At the DFT (r2SCAN) level, Sn2GePb5 (No. 35) ((001)-plane biaxial strain: +3%) shows a lattice parameter a of 9.697 Å, a unit-cell edge length b of 9.790 Å, a cell parameter along the c axis of 6.488 Å, a mass per unit volume of 7.257 g cm⁻³, an average nearest-neighbour interatomic distance of 2.842 Å and a minimum first-shell distance around Ge of 2.748 Å.